interstitial O at the asymmetric 35.4° grain boundary (1 -4 1)/(-11 -4 5) (Σ27) in bcc Mo, site ranked 3 of 87 from the most stable by a learned potential, 0.79 solute atoms per nm² by RPBE (remark: not checked against measurements) → segregation energy relative to the most stable bulk Mo site (negative = bound) -2.36 eV